Calculations on orthorhombic LaPdAl in No. 57 with r2SCAN yield an energy width ΔE of the hyperbolic window of 0.00 eV and a mean ε2 over 800–2500 nm (interband only, no Drude term) of 44.
Calculations on orthorhombic SrTi3Bi4 in No. 69 with r²SCAN+rVV10 yield an energy width ΔE of the hyperbolic window of 0.03 eV and a mean ε2 over 800–2500 nm (interband only, no Drude term) of 24.
Calculations on Y4Rh3Ge in Pmm2 with r2SCAN yield an energy width ΔE of the hyperbolic window of 0.00 eV and a mean ε2 over 800–2500 nm (interband only, no Drude term) of 42.
Calculations on MgCuSn in P-62m with r2SCAN yield an energy width ΔE of the hyperbolic window of 0.00 eV and a mean ε2 over 800–2500 nm (interband only, no Drude term) of 50.
Calculations on tetragonal CaNiAgGe in No. 129 with r2SCAN yield an energy width ΔE of the hyperbolic window of 0.00 eV and a mean ε2 over 800–2500 nm (interband only, no Drude term) of 28.
Calculations on orthorhombic Pd6Cu2Ag in No. 69 with r2SCAN yield an energy width ΔE of the hyperbolic window of 0.00 eV and a mean ε2 over 800–2500 nm (interband only, no Drude term) of 38.
With r2SCAN, we obtain for Mg3PtIn in Pmmn an energy width ΔE of the hyperbolic window of 0.00 eV and a mean ε2 over 800–2500 nm (interband only, no Drude term) of 33.
Calculations on orthorhombic YCu3Ga2 in No. 65 with r2SCAN yield an energy width ΔE of the hyperbolic window of 0.00 eV and a mean ε2 over 800–2500 nm (interband only, no Drude term) of 22.
Calculations on tetragonal In3Sn in No. 139 with r2SCAN yield an energy width ΔE of the hyperbolic window of 0.00 eV and a mean ε2 over 800–2500 nm (interband only, no Drude term) of 44.
Calculations on rhombohedral CaYTeSe in No. 160 with r²SCAN+rVV10 yield an energy width ΔE of the hyperbolic window of 0.26 eV and a mean ε2 over 800–2500 nm (interband only, no Drude term) of 4.3.
With r2SCAN, we obtain for hexagonal Zr4InC2Sb in No. 187 an energy width ΔE of the hyperbolic window of 0.00 eV and a mean ε2 over 800–2500 nm (interband only, no Drude term) of 35.
Calculations on tetragonal ThNi2Sn2 in No. 129 with r2SCAN yield an energy width ΔE of the hyperbolic window of 0.00 eV and a mean ε2 over 800–2500 nm (interband only, no Drude term) of 26.